Q: What does r²SCAN+rVV10 with HSE06 band edges give for Pnma InSbS3(001) on R-3m GeSb2Te4(0001)?
A: The valence offset (film less substrate) is -1.80 eV and the conduction offset (film less substrate) is 0.122 eV.

Task: estimate the r²SCAN+rVV10 result for ZnF2(101) [P42/mnm] grown on Mg3Sb2(10-11) [P-3m1].
Answer: work of separation 0.966 J/m², shortest distance across 1.96 Å and interface dipole 1.20 eV